Simulation summary

transition-state theory on r2SCAN+rVV10 predicts that the reaction SiH2Br2(g) → SiH2Br* + Br* (dissociative adsorption) at the two atoms of one dimer (bare Si and bare Si) on otherwise Cl-covered Si(001)-2×1 (2.36 nm² cell) (remark: this method missed its lab check on barriers) has a log10 reaction rate (s⁻¹ per free site, from the gas, 1 Torr, 600 °C) of 4.1, a log10 reaction rate (s⁻¹ per free site, from the gas, 1 Torr, 800 °C) of 3.5, a log10 reaction rate (s⁻¹ per free site, from the gas, 1 Torr, 1000 °C) of 3.2, a log10 k for the surface reaction of the adsorbed reactant (k in s⁻¹, 400 °C) of 11.4, a log10 k for the surface reaction of the adsorbed reactant (k in s⁻¹, 600 °C) of 11.5 and a log10 k for the surface reaction of the adsorbed reactant (k in s⁻¹, 800 °C) of 11.6.